Simulation summary

crystal; space group; system; theory; remark; mean density of states in a window of roughly ±0.2 eV centred on E_F [states/eV per atom]
Pt₂SbAs; P6̄m2, #187; biaxially strained by +2% in the (0001) plane; PBEsol; doubtful: the average over energy may be far from the value at the Fermi level itself, and can even change the other way; 0.465